Computed values

monoclinic HfNbAu$_{6}$ (space group #12); r2SCAN meta-GGA; ρ × λ (worst axis) 15.6 ×10⁻¹⁶ Ω m²
orthorhombic La$_{2}$Cu$_{5}$Au$_{5}$ (space group #47); r2SCAN meta-GGA; ρ × λ (worst axis) 18.8 ×10⁻¹⁶ Ω m²
Mg2Cu3P (space group P63/mmc); r2SCAN meta-GGA; ρ × λ (worst axis) 34.3 ×10⁻¹⁶ Ω m²
Ta5VRu6 (space group Immm); r2SCAN meta-GGA; ρ × λ (worst axis) 24.8 ×10⁻¹⁶ Ω m²
tetragonal Y$_{2}$Ni$_{3}$P$_{4}$ (space group #115); r2SCAN meta-GGA; ρ × λ (worst axis) 29.9 ×10⁻¹⁶ Ω m²
rhombohedral Fe$_{3}$AlC (space group #166); r2SCAN meta-GGA; ρ × λ (worst axis) 33.0 ×10⁻¹⁶ Ω m²
tetragonal Zr$_{8}$RhPd$_{3}$ (space group #123); r2SCAN meta-GGA; ρ × λ (worst axis) 26.2 ×10⁻¹⁶ Ω m²
rhombohedral Bi$_{3}$As (space group #160); r2SCAN+rVV10; ρ × λ (worst axis) 130 ×10⁻¹⁶ Ω m²
tetragonal SmCoGa$_{5}$ (space group #123); r2SCAN meta-GGA; ρ × λ (worst axis) 28.9 ×10⁻¹⁶ Ω m²
orthorhombic Dy$_{2}$Ir$_{3}$Ge$_{5}$ (space group #72); r2SCAN meta-GGA; ρ × λ (worst axis) 34.5 ×10⁻¹⁶ Ω m²
monoclinic La$_{5}$S$_{7}$ (space group #12); r2SCAN+rVV10; ρ × λ (worst axis) 266 ×10⁻¹⁶ Ω m²
orthorhombic Sr$_{3}$Au$_{2}$Sn$_{3}$ (space group #63); r2SCAN meta-GGA; ρ × λ (worst axis) 44.1 ×10⁻¹⁶ Ω m²
monoclinic Ti$_{6}$CoNi$_{5}$ (space group #12); r2SCAN meta-GGA; ρ × λ (worst axis) 27.0 ×10⁻¹⁶ Ω m²; current spin polarization -32 %
Mn3FeTe6 (space group R3); r2SCAN meta-GGA; ρ × λ (worst axis) 49.4 ×10⁻¹⁶ Ω m²; current spin polarization 76 %
orthorhombic Ba$_{3}$In$_{3}$Al$_{2}$ (space group #63); r2SCAN meta-GGA; ρ × λ (worst axis) 71.0 ×10⁻¹⁶ Ω m²
Ni3RhSi4 (space group Pm); r2SCAN meta-GGA; ρ × λ (worst axis) 32.6 ×10⁻¹⁶ Ω m²
tetragonal Ti$_{2}$Mn$_{2}$RhIrAl$_{2}$ (space group #115); r2SCAN meta-GGA; ρ × λ (worst axis) 125 ×10⁻¹⁶ Ω m²
rhombohedral La$_{8}$SnBi$_{3}$Te$_{4}$ (space group #166); r2SCAN+rVV10; ρ × λ (worst axis) 26.9 ×10⁻¹⁶ Ω m²
tetragonal LaPdGa$_{3}$ (space group #119); r2SCAN meta-GGA; ρ × λ (worst axis) 16.2 ×10⁻¹⁶ Ω m²
rhombohedral Ba$_{2}$Mg$_{16}$Ga (space group #160); r2SCAN meta-GGA; ρ × λ (worst axis) 30.9 ×10⁻¹⁶ Ω m²
orthorhombic Nb$_{4}$CAs$_{2}$ (space group #55); r2SCAN meta-GGA; ρ × λ (worst axis) 23.4 ×10⁻¹⁶ Ω m²
Ti4PdZn5 (space group P4/mmm); r2SCAN meta-GGA; ρ × λ (worst axis) 77.5 ×10⁻¹⁶ Ω m²
tetragonal BaMgRh (space group #129); r2SCAN meta-GGA; ρ × λ (worst axis) 36.7 ×10⁻¹⁶ Ω m²
HfNb3Al2C2 (space group P3m1); r2SCAN meta-GGA; ρ × λ (worst axis) 43.8 ×10⁻¹⁶ Ω m²
orthorhombic RhPd$_{2}$PtSn$_{2}$ (space group #26); r2SCAN meta-GGA; ρ × λ (worst axis) 42.3 ×10⁻¹⁶ Ω m²
tetragonal NiIn$_{2}$SnTe (space group #123); r2SCAN+rVV10; ρ × λ (worst axis) 44.3 ×10⁻¹⁶ Ω m²
tetragonal NiCu$_{5}$In$_{2}$ (space group #123); r2SCAN meta-GGA; ρ × λ (worst axis) 8.74 ×10⁻¹⁶ Ω m²
BiRh2Se2 (space group P21/m); r2SCAN meta-GGA; ρ × λ (worst axis) 43.2 ×10⁻¹⁶ Ω m²
tetragonal Sc$_{2}$CuGa$_{2}$ (space group #127); r2SCAN meta-GGA; ρ × λ (worst axis) 18.5 ×10⁻¹⁶ Ω m²
monoclinic Ta$_{2}$RhSe$_{6}$ (space group #12); r2SCAN+rVV10; ρ × λ (worst axis) 535 ×10⁻¹⁶ Ω m²
TbFe2Ge2 (space group I4/mmm); r2SCAN meta-GGA; ρ × λ (worst axis) 20.4 ×10⁻¹⁶ Ω m²; current spin polarization 64 %
monoclinic Pd$_{2}$IrTe$_{6}$ (space group #12); r2SCAN+rVV10; ρ × λ (worst axis) 69.9 ×10⁻¹⁶ Ω m²